Computed values

crystal	symmetry	theory	largest screened d-shell local moment in the paramagnetic phase [μB]	largest instantaneous d-shell magnetic moment [μB]	ratio of the quasiparticle effective mass to the band mass
TaNiCo3Cu	R3m, No. 160	PBEsol+DMFT	0.617	1.528	2.106
WNi3	Pm-3m	PBEsol+DMFT	0.147	1.067	1.217